{"formula": "Zr9B10N4", "sg": "P-6m2", "xc": "DFT-r2SCAN", "net magnetic moment [μB per atom]": 0.00}
{"formula": "Sc-Co-Ni-Sn compound ScCoNiSn", "sg": "F4̄3m, #216", "xc": "DFT-PBEsol", "remark": "the magnetic order is undecided", "net magnetic moment [μB per atom]": 0.00}
{"formula": "Na₂MgMoO₄ (sodium magnesium molybdenum oxide)", "sg": "Pmn2₁, #31", "xc": "DFT-r2SCAN", "net magnetic moment [μB per atom]": 0.00}
{"formula": "Sc₃HfFe₂Co₂Sn₄", "sg": "Pm, #6", "xc": "DFT-r2SCAN", "remark": "the magnetic order is undecided", "net magnetic moment [μB per atom]": 0.00}
{"formula": "Ba3ZrO5", "sg": "P4/mmm", "xc": "DFT-r2SCAN", "net magnetic moment [μB per atom]": 0.00}
{"formula": "MgFeMo₂O₈ (magnesium iron molybdenum oxide)", "sg": "P2, #3", "xc": "r2SCAN+U", "net magnetic moment [μB per atom]": 0.00}
{"formula": "Sr3CdFe4O12", "sg": "I4/mmm", "xc": "DFT-r2SCAN", "remark": "the magnetic order is undecided", "net magnetic moment [μB per atom]": 0.00}
{"formula": "GaTi2SbO8", "sg": "P21/c", "xc": "r2SCANh", "net magnetic moment [μB per atom]": 0.00}
{"formula": "CrVF8", "sg": "P-1", "xc": "r2SCAN+U+rVV10", "net magnetic moment [μB per atom]": 0.00}
{"formula": "CaNF", "sg": "P-3m1", "xc": "DFT-r2SCAN", "remark": "the magnetic order is undecided", "net magnetic moment [μB per atom]": 0.01}
{"formula": "Pd₃Te₂ (palladium telluride)", "sg": "R32, #155", "xc": "DFT-r2SCAN", "net magnetic moment [μB per atom]": 0.00}
{"formula": "MnRh₃Sb₄ (manganese rhodium antimonide)", "sg": "P3̄1m, #162", "xc": "r2SCAN+rVV10", "net magnetic moment [μB per atom]": 0.43}
{"formula": "Nb₃SiC", "sg": "Cmcm, #63", "xc": "DFT-r2SCAN", "net magnetic moment [μB per atom]": 0.00}
{"formula": "BaYbInF₇ (barium ytterbium indium fluoride)", "sg": "P2/c, #13", "xc": "DFT-r2SCAN", "remark": "the magnetic order is undecided", "net magnetic moment [μB per atom]": 0.00}
{"formula": "Ca9La2O9", "sg": "I4/mmm", "xc": "DFT-r2SCAN", "net magnetic moment [μB per atom]": 0.00}
{"formula": "MgSb2Te4", "sg": "P-3m1", "xc": "r2SCAN+rVV10", "net magnetic moment [μB per atom]": 0.00}
{"formula": "Na₂CoN (sodium cobalt nitride)", "sg": "P3̄m1, #164", "xc": "DFT-r2SCAN", "net magnetic moment [μB per atom]": 0.00}
{"formula": "La₄AsO₂", "sg": "P3̄, #147", "xc": "r2SCAN+rVV10", "net magnetic moment [μB per atom]": 0.00}
{"formula": "Ca₁₀Al₆Si₁₃N₃₀", "sg": "P1, #1", "xc": "DFT-r2SCAN", "net magnetic moment [μB per atom]": 0.00}
{"formula": "GeReS₃", "sg": "P2₁/c, #14", "xc": "DFT-r2SCAN", "net magnetic moment [μB per atom]": 0.00}
{"formula": "LiFeP₂O₇", "sg": "P1̄, #2", "xc": "DFT-r2SCAN", "net magnetic moment [μB per atom]": 0.00}
{"formula": "Be₈SiC₅", "sg": "I4̄m2, #119", "xc": "DFT-r2SCAN", "net magnetic moment [μB per atom]": 0.00}
{"formula": "GaMo₃N₅ (gallium molybdenum nitride)", "sg": "P2₁/m, #11", "xc": "r2SCAN+rVV10", "net magnetic moment [μB per atom]": 0.00}
{"formula": "MgNi2H3", "sg": "Cmce", "xc": "DFT-r2SCAN", "net magnetic moment [μB per atom]": 0.00}
{"formula": "NiZnP (nickel zinc phosphide)", "sg": "F4̄3m, #216", "xc": "r2SCAN+rVV10", "net magnetic moment [μB per atom]": 0.00}
{"formula": "GaGeBi₂", "sg": "P3̄m1, #164", "xc": "r2SCAN+rVV10", "net magnetic moment [μB per atom]": 0.00}
{"formula": "FeCN₃H₆S₂", "sg": "C2/c, #15", "xc": "r2SCAN+rVV10", "net magnetic moment [μB per atom]": 0.00}
{"formula": "SrV₃NSe₄", "sg": "Pmmn, #59", "xc": "r2SCAN+rVV10", "net magnetic moment [μB per atom]": 0.00}
{"formula": "MgRu₃Sb₃ (magnesium ruthenium antimonide)", "sg": "Ia3̄d, #230", "xc": "r2SCAN+rVV10", "net magnetic moment [μB per atom]": 0.00}
{"formula": "CuNiO₂ (copper nickel oxide)", "sg": "C2/m, #12", "xc": "DFT-HSE06", "net magnetic moment [μB per atom]": 0.00}
{"formula": "Bi₂FeO₅ (bismuth iron oxide)", "sg": "Pnnm, #58", "xc": "r2SCAN+U+rVV10", "net magnetic moment [μB per atom]": 0.00}
{"formula": "ZrWSe₄ (zirconium tungsten selenide)", "sg": "P3, #143", "xc": "r2SCAN+rVV10", "remark": "the magnetic order is undecided", "net magnetic moment [μB per atom]": 0.02}